Calculated properties

crystal  symmetry  functional  remark  result
Ce2 F12 Rb5  C2/m  HSE06  -  calculated minimum direct band gap 0.24 eV
Ni1 O7 P2 Zn1  P-1  HSE06  -  calculated minimum direct band gap 5.56 eV
As1 C1 Cr1 Li2 O7  P21/m  r²SCAN+U  -  calculated minimum direct band gap 3.38 eV
Pb3SI3Br  P21/m  r²SCAN+rVV10  -  calculated minimum direct band gap 2.35 eV; calculated Eg (with SOC) 1.78 eV
cubic CsHgCl3  Pm-3m  HSE06  -  calculated minimum direct band gap 2.02 eV; calculated Eg (with SOC) 0.45 eV; calculated Eg^dir (with SOC) 1.95 eV
ludwigite-type Ni2AlO2(BO3)  -  HSE06  -  calculated minimum direct band gap 4.81 eV
C6H5Ag2BrO5S  P21/c  HSE06  -  calculated minimum direct band gap 3.54 eV; calculated Eg (with SOC) 3.54 eV
LiV2O5  Pnma  HSE06  -  calculated minimum direct band gap 2.22 eV
K2MgH2F2  I4/mmm  HSE06  -  calculated minimum direct band gap 4.65 eV; calculated Eg (with SOC) 4.64 eV
Co2 Ge2 Ta1 V1  Pm  HSE06  -  calculated minimum direct band gap 1.70 eV; calculated Eg (with SOC) 1.53 eV; calculated Eg^dir (with SOC) 1.67 eV
F6 Fe1 Tl3  P21/c  HSE06  -  calculated minimum direct band gap 4.00 eV; calculated Eg (with SOC) 3.96 eV
Ca1 In1 Li1 N2  P21/c  r2SCAN  -  calculated minimum direct band gap 1.44 eV
CsFeBP2O8(OH)  P21/c  HSE06  -  calculated minimum direct band gap 4.17 eV
Ni1 Rb1 Se3 U1  Cmcm  HSE06  -  calculated minimum direct band gap 1.62 eV
CoBe4Ga  F-43m  HSE06  -  calculated minimum direct band gap 1.02 eV; calculated Eg (with SOC) 0.11 eV
SmBrClF  R3m  HSE06  4f levels left out  calculated minimum direct band gap 5.29 eV